Calculated properties

We ran PBEsol on HSE06 geometries on a C dangling bond (backed by three Si) (charge 0; spin moment 1 μB; 1.0 Å into the 4H-SiC from the interface at the C face (000-1) of 4H-SiC; nearest its centre are C at 0.0 Å, Si at 1.8 Å and Si at 1.8 Å) in a stack of SiO$_2$ on the {0001} faces of 4H-SiC (structural model 2) (remark: atoms' shifts narrowly missed their lab check; one small model of the interface) and found that its initial-state C 1s binding-energy shift caused by the defect (one atom 0.0 Å from the defect's centre) is 0.46 eV, its initial-state Si 2p binding-energy shift caused by the defect (mean over 3 atoms 1.8 Å from the defect's centre) is -0.05 eV, its initial-state C 1s binding-energy shift caused by the defect (mean over 3 atoms 2.9 Å from the defect's centre) is 0.04 eV, its initial-state Si 2p binding-energy shift caused by the defect (one atom 2.9 Å from the defect's centre) is 0.02 eV, its initial-state C 1s binding-energy shift caused by the defect (mean over 6 atoms 3.1 Å from the defect's centre) is -0.01 eV and its initial-state O 1s binding-energy shift caused by the defect (mean over 2 atoms 3.2 Å from the defect's centre) is -0.06 eV.